Simulation summary

Task: estimate the RPBE on r2SCAN geometries result for Ta migration by the vacancy mechanism in Ti2AlN (space group P63/mmc) (on Al's site, paired with a vacancy of Al) (remark: the same calculation in r2SCAN missed its lab check; diffusion in real samples may be far faster).
Answer: Q with thermal equilibrium vacancies (relative to bulk Al) 3.79 eV

Task: estimate the optB86b-vdW on r2SCAN geometries result for La diffusion via vacancies in cubic RuAl (space group Pm-3m) (substitutional on the Al site, paired with an Al vacancy, chemical potentials limited by the elemental phases or spontaneous vacancy formation, competing compounds neglected) (remark: the same calculation in r2SCAN missed its lab check; a structure wasn't relaxed in its final electronic state; an upper bound; the vacancy wasn't relaxed in its final electronic state; diffusion in real samples may be far faster).
Answer: Ru-rich activation energy for diffusion via equilibrium vacancies 5.04 eV and Al-rich activation energy for diffusion via equilibrium vacancies 6.30 eV

Q: What does r2SCAN meta-GGA give for Bi migration by the vacancy mechanism in PtAl2 (space group Fm-3m) (on Al's site, paired with a vacancy of Al, rich limits set by the pure elements or spontaneous vacancies, ignoring other compounds) (remark: this method missed its lab check; diffusion in real samples may be far faster)?
A: The Pt-rich activation energy for diffusion via equilibrium vacancies is 1.55 eV and the Al-rich activation energy for diffusion via equilibrium vacancies is 3.00 eV.

Task: estimate the PBEsol on r2SCAN geometries result for Ga diffusion via vacancies in trigonal Ta2N (space group P-31m) (substitutional on the Ta site, paired with a Ta vacancy, chemical potentials limited by the elemental phases or spontaneous vacancy formation, competing compounds neglected) (remark: the same calculation in r2SCAN missed its lab check; diffusion in real samples may be far faster).
Answer: Ta-rich activation energy for diffusion via equilibrium vacancies 6.05 eV and N-rich activation energy for diffusion via equilibrium vacancies 4.46 eV

Task: estimate the RPBE on r2SCAN geometries result for K diffusion via vacancies in cubic CoSi2 (space group Fm-3m) (substitutional on the Si site, paired with a Si vacancy, chemical potentials limited by the elemental phases or spontaneous vacancy formation, competing compounds neglected) (remark: the same calculation in r2SCAN missed its lab check; an upper bound; diffusion in real samples may be far faster).
Answer: Co-rich activation energy for diffusion via equilibrium vacancies 0.85 eV and Si-rich activation energy for diffusion via equilibrium vacancies 1.47 eV

Task: estimate the optB86b-vdW on r2SCAN geometries result for Y diffusion via vacancies in cubic RuTi (space group Pm-3m) (from Y_Ru plus V_Ru, ground-state pair has Y moved to the Ti sublattice, rich-limit chemical potentials from the elements or vanishing vacancy formation energy, competing compounds neglected) (remark: the same calculation in r2SCAN missed its lab check; a structure wasn't relaxed in its final electronic state; may not be converged with the cell's size; an upper bound; diffusion in real samples may be far faster).
Answer: Ru-rich activation energy for diffusion via equilibrium vacancies 5.95 eV and Ti-rich activation energy for diffusion via equilibrium vacancies 4.42 eV

Q: What does PBEsol on r2SCAN geometries give for Nb diffusion via vacancies in cubic RuSi (space group Pm-3m) (substitutional on the Ru site, paired with a Ru vacancy, chemical potentials limited by the elemental phases or spontaneous vacancy formation, competing compounds neglected) (remark: the same calculation in r2SCAN missed its lab check; may not be converged with the cell's size; an upper bound; diffusion in real samples may be far faster)?
A: The Ru-rich activation energy for diffusion via equilibrium vacancies is 4.93 eV and the Si-rich activation energy for diffusion via equilibrium vacancies is 4.01 eV.

Task: estimate the RPBE on r2SCAN geometries result for Cr diffusion via vacancies in tetragonal Ti2CN (space group I4_1/amd) (ordered compound, not a random alloy, X_Ti–V_Ti pair (X = migrating atom)) (remark: the same calculation in r2SCAN missed its lab check; diffusion in real samples may be far faster).
Answer: Q with thermal equilibrium vacancies (relative to bulk Ti) 8.93 eV